Within DFT-r2SCAN, Ni$_{2}$Te (#63) (+1.5% biaxial strain in (010), no Poisson relaxation) is found to have a calculated bandgap of 0.00 eV. Within DFT-HSE06, Au$_{2}$CdI$_{4}$ (#121) (lattice fixed to that of Ag$_{2}$CdI$_{4}$) is found to have a calculated bandgap of 1.89 eV. When unstrained AlP (F-43m) is measured, the band gap is 2.52 eV. aluminium phosphide (#136) (+3% strain along the [001] axis, no transverse cell relaxation) was studied in evGW@r2SCAN, where its calculated bandgap equals 2.50 eV. Cs$_{2}$LiInI$_{4}$ (#10) was studied in DFT-r2SCAN, where its calculated bandgap equals 2.87 eV.